DFT results

1. YPO4 (F-43m): DD-r²SCANH with spin-orbit coupling E_g^dir − E_g (DD-r2SCANH) 0.00 eV
2. RhAl2 (I4/mmm): r²SCAN net magnetization 0.00 μB per atom